Simulation summary

- Cu adatom (single) on Cu(111), top layer Cu_3Zr in composition: r2SCAN+rVV10 (remark: not checked against measurements; the added element's arrangement is assumed) surface migration energy by the hopping mechanism, easiest direction 0.728 eV, E_a (exchange mechanism, adatom with surface atom) 0.775 eV
- Co monomer on a monolayer of Ir strained pseudomorphically to Ru(0001): DFT-PBEsol (remark: not checked against measurements; the added element's arrangement is assumed) surface migration energy by the hopping mechanism, easiest direction 0.300 eV
- single Ru adatom on Mo(110) with 0.25 ML Pd substituted into the top layer: DFT-PBEsol (remark: not checked against measurements; the added element's arrangement is assumed) surface migration energy by the hopping mechanism, easiest direction 1.242 eV, E_a (exchange mechanism, adatom with surface atom) 0.891 eV
- isolated Cu adatom on W(110) under 3% biaxial tensile strain: r2SCAN+rVV10 (remark: not checked against measurements) surface migration energy by the hopping mechanism, easiest direction 0.355 eV